Simulation summary

r2SCAN+rVV10 gives pseudomorphic Co/TiN(111) with a clean, Ti-terminated substrate (2 monolayers) (remark: the slab's magnetism may be an artefact) a workfunction of 4.03 eV, a minimum interatomic distance between the first monolayer and substrate Ti of 2.61 angstrom, a Bader charge per atom in the first layer of -0.58 e, a magnitude of the Hirshfeld spin moment per top-layer atom of 2.17 Bohr magnetons and a d-band center (εd) of the topmost layer relative to EF of -1.97 eV.
HISS gives the C-H pair (C(O)–H(i)) in monoclinic HfO2 (on the O site with 3 Hf neighbours at a mean 2.08 Å, net spin 0 μB at charge +3 and 1 μB at charge +2, in a metastable form at charge +2) (remark: it has rearranged away from the named sites; one charge is never the lowest (negative U); such barriers missed their lab check, and real ones can be far lower) a ΔEb for e⁻ capture (Marcus), initial charge state +3 of 0.00 eV.
HSE06 on r2SCAN+rVV10 geometries predicts that m-ZrO2 (P21/c) (clamped to the polar phase's (001) plane at -2% biaxial strain, in its own lowest orientation) (remark: not checked against measurements) has a relative energy (polar Pca2_1 film = 0) of -49.4 meV per formula unit.
r2SCAN+rVV10 gives the band of the antisymmetric Ru-C stretch of CH bonded to two C and Ru (mixed with the skeletal bend at CH bonded to two C and Ru; one mode per cell) at the reacting site after the step Si-H* + RuCp2 → Si-Ru(C5H5)* + CpH on H-terminated Si(100)-(2×1) (one H per dimer atom) (1.2 nm² cell) (remark: not checked against measurements; this method's intensities are noisy on Si and Ge, and weak ones by twofold or more; the product may have lower forms) an IR intensity per cell with the field normal to the surface of 1.8 km/mol.
B2GP-PLYP-D3(BJ)//ωB97X-D3(BJ) gives electron ionization of gaseous Ru(CO)4(PF3) with neutral loss of Ru(CO)4 to leave PF3⁺ and 2 free electrons (remark: not checked against measurements) a thermodynamic threshold energy at 0 K of 12.83 eV.
transition-state theory on rev-vdW-DF2//r2SCAN+rVV10 predicts that the reaction Pt(MeCp)Me3 → C9H15Pt* + H* (dissociative adsorption) on bare Ir(111) surface (1.02 nm² cell) (remark: r2SCAN+rVV10 missed its lab check on barriers) has a log10 of the rate constant in s⁻¹ from the adsorbed state at 100 °C of 5.8, a log10 of the rate constant in s⁻¹ from the adsorbed state at 200 °C of 7.3, a log10 of the rate constant in s⁻¹ from the adsorbed state at 300 °C of 8.2 and a log10 of the rate constant in s⁻¹ from the adsorbed state at 400 °C of 8.9.
PBEsol ΔSCF on r2SCAN+rVV10 geometries gives a C atom (in C5H15N2Si; bonded to 3 H and Si) of the adsorbed product of the step O-H* + SiMe2(NMe2)2 → O-SiMe(NMe2)2* + CH4 on α-cristobalite SiO2(101) with 4.9 single silanols per nm² (coverage 0.61 per nm²) (remark: not checked against measurements; the product may have lower forms) a C 1s core-electron binding energy shift (ΔCEBE) from C with 3 H and one Si as bonded neighbors in an isolated Me2Si(NMe2)2 molecule of 0.19 eV.
GGA-PBEsol predicts that Ti-doped polar orthorhombic ZrO2 (Pca2₁) with Ti on 6.25% of cation sites ((001) film at +3% biaxial strain, one quasi-random Zr30Ti2O64 cell) (remark: not checked against measurements) has an average low-frequency dielectric constant at constant strain of 33.9, a through-thickness static dielectric constant at fixed strain of 36.0, a mean optical dielectric constant of 5.58, a clamped static relative permittivity along a (long axis) of 23.9, a static relative permittivity εr along the b axis at constant strain of 41.8 and an ε33^S (static, polar axis c) of 36.0.
r²SCAN predicts that the asymmetric 61.9° grain boundary (1 -5 5)/(-7 -1 1) (Σ17) in bcc W (remark: a lower structure may exist) has an excess volume per area, ΔV/A of 0.29 angstrom and a minimum W-W distance of 2.44 angstrom.
ωB97M-V/SMD//B3LYP-D4 predicts that the second transition state in the aqueous cleavage of the Si-O bond of Si(OH)3-OPO(OH)2 (a cluster model of phosphosilicate glass) by HF with H3O⁺ (3 further explicit waters, etchant at 1 mol/L, its parts already together, associative path; at this point: H transfer) has a Wiberg index of the scissile Si–O bond to the leaving group of 0.50, a net atomic charge of the silicon centre from intrinsic atomic orbitals of 1.95 e and a q_IAO(leaving O) of -0.98 e.
r²SCAN predicts that an unsupported Ø 0.95 nm nanowire with [110] axial orientation, made of WSi2 [I4/mmm] (24 atoms per repeat, as W8Si16, 300 K, current along the wire, by projection on atomic spheres) (remark: partly reconstructed from the ideal cut) has a relative contribution of under-coordinated atoms to the ballistic conductance of 88.0 %.
HSE06 on r2SCAN geometries predicts that a Zn atom (bonded to 4 O; 2.86 Å from the defect) at interstitial H (charge -1; as a hydroxyl; nearest metals Zn at 2.4 Å, Zn at 2.5 Å, Ga at 2.5 Å, Zn at 2.9 Å and Zn at 3.1 Å) in amorphous InGaZnO4 quenched at 270 K/ps (remark: such values missed their lab check; a learned potential made the glass; metals trap two of the electrons, and in HSE06 such forms are almost never as stable as charge +1) has a ⁶⁷Zn quadrupole coupling constant (C_Q) of -24.8 MHz.
r²SCAN gives the 10 non-hydroxyl O atoms (those within 4 Å of the defect) at interstitial H (charge +1; as a hydroxyl; nearest metals Zn at 2.2 Å, Zn at 2.4 Å, Zn at 2.5 Å, In at 2.6 Å and In at 2.7 Å) in amorphous In-Zn oxide (In:Zn = 1:1) (remark: not checked against measurements; a learned potential made the glass; includes a lasting rearrangement of the glass; without the cell's charged background, about 0.2 eV higher per unit of positive charge) a mean O 1s ΔBE (initial state, same atoms, defective minus defect-free) of 0.07 eV.
RPBE//rev-vdW-DF2 gives the CoCl2 + SiCl3 → CoCl + SiCl4 reaction with all species adsorbed on Co/Si-terminated CoSi(100) an Ea relative to separately adsorbed reactants of 1.30 eV.
LDA predicts that B1-phase Al0.83Sc0.17N with Ga occupying 33.3% of cation sites (stress-free, one quasi-random Al24Ga16Sc8N48 cell) (remark: the same calculation in r2SCAN+rVV10 missed its lab check) has a ΔE vs. wurtzite (B4) of 311.2 meV per formula unit.
rev-vdW-DF2 predicts that coherently strained Zn on TiN(111) with a full O monolayer where the next N layer would sit (remark: the same calculation in r2SCAN+rVV10 missed its lab check on wetting; an idealized termination) has an energy cost per film atom of growing monolayer 1 from strain-free bulk metal (negative when wetting is favoured) of 0.24 eV, an energy cost per atom of growing monolayer 2 from strain-free bulk metal of 0.15 eV, an energy cost per atom of growing monolayer 3 from strain-free bulk metal of 0.08 eV, a Δγ for the first monolayer, bulk-metal reference of 0.49 J m⁻² and a monolayer binding energy per adatom, relative to atoms in vacuum, for the first ML (> 0 if bound) of 0.87 eV.
transition-state theory on optB88-vdW//r2SCAN+rVV10 gives HfCl4 adsorbed on a full inhibitor layer of acetic acid (bound by AcOH + OH* → C2H3O2* + H2O; 4.1 per nm²), less one molecule per cell, on amorphous MoO3 with 4.1 OH per nm² (a model of molybdenum's native oxide) (1.46 nm² cell) (remark: not checked against measurements; a better pose may have been missed; a structure isn't fully relaxed; one patch of a glass that a learned potential made; the reference layer relaxed to a lower form; with estimated vibrations) an activation energy of non-dissociative desorption at 250 °C (Arrhenius) of 1.06 eV, a log10(k_des/s⁻¹) for molecular desorption at 150 °C of 5.1, a log10(k_des/s⁻¹) for molecular desorption at 250 °C of 7.6 and a log10(k_des/s⁻¹) for molecular desorption at 350 °C of 9.2.
GGA-PBEsol predicts that half-Heusler MgNiBi [F-43m] (r2SCAN structure) has an average Fermi velocity of 7.23 ×10⁵ m/s.
optB88-vdW//rev-vdW-DF2 gives a CuAl2(211) slab [I4/mcm] (outer planes as cut: Al/Al/Al/Cu at depths of 0.0/0.1/0.4/0.7 Å, axes: 6.0 × 6.0 × 4.9 Å) (remark: not checked against measurements) an E_vac − EF of 4.43 eV.
rev-vdW-DF2 gives a vacancy of S in unsupported monolayer GeS in the puckered phase (remark: an unsure charge correction; its spin or shape changed in this method; such values missed their lab check) a double donor level (2+/+) above Ev of -0.45 eV, a double donor level (2+/+) below Ec of 2.11 eV and a (+2/+1) charge transition level relative to the vacuum level of -5.61 eV.
r²SCAN gives the H-N pair (H(i)–N(i)) in wurtzite AlN [P6_3mc] (charge 0, C1 symmetry, local vibrational mode: the 4th highest of 4, a bend or wag of H across its bond to N) a harmonic ¹⁴N → ¹⁵N isotope shift for the defect N atom of -0.9 cm^-1.
r2SCAN+rVV10 predicts that polar orthorhombic (Pca21) ZrO2 with Ce on 6.25% of the cation sites ((001) film at -1% biaxial strain, one quasi-random Zr30Ce2O64 cell, uniform polarization reversal with the polar and spacer layers swapping roles) (remark: not checked against measurements) has a polarization reversal barrier of 33.5 meV per formula unit, an end-point energy difference of the switching path (final minus initial) at fixed dopant arrangement of 0.0 meV per formula unit and a ½ΔP on switching, c-axis component of 54.1 μC cm⁻².
r2SCAN-D4/SMD//B3LYP-D4 predicts that the Si–N bond-breaking reaction between OH⁻ and a cluster mimicking silicon nitride (Si(NH2)3-NHSi(NH2)3) under aqueous conditions (3 further explicit waters, etchant at 1 mol/L, associative path) (remark: this method missed its lab check; in ωB97M-V/SMD it lies below a neighboring minimum, so is no barrier from that side) has a TS2 free energy referenced to the free reactants (H-transfer step, T = 25 °C) of 27.8 kJ/mol.
r2SCAN+rVV10 gives t-phase HfO2 (space group P42/nmc) with 37.5 cation% Ce (stress-free, one quasi-random Hf20Ce12O64 cell) (remark: not checked against measurements; the tetragonal cell is distorted, and is tetragonal only on average) a BH of 192 GPa and an arithmetic mean of the Voigt and Reuss shear moduli of 74 GPa.